Computed values

* film of Lu on InAlAs2 (110): r²SCAN areal energy density of the interface -2.49 J/m^2